Computed values

Calculations on the reaction O-H* + Hf(MeCp)2Me(OMe) → O-Hf(MeCp)2Me* + MeOH (Hf(MeCp)2Me(OMe) = methoxo(methyl)bis(methylcyclopentadienyl)hafnium) at a full inhibitor layer of butylphosphonic acid (bound by BuPO3H2 + OH* → PC4H10O3* + H2O; 3.4 per nm²) on amorphous SiO₂ with 4.1 OH/nm² (simulation cell cross-section 1.45 nm²) with r2SCAN+rVV10 (remark: a spectator ligand has slipped on or left its metal; an unconfirmed saddle; one patch of a glass that a learned potential made; the slab has a lower form) yield a shorter active H-O distance in the transition state of 1.00 angstrom, a larger reactive H-O separation at the transition state of 1.65 angstrom, a shorter active Hf-O distance in the transition state of 2.13 angstrom and a larger reactive Hf-O separation at the transition state of 2.56 angstrom.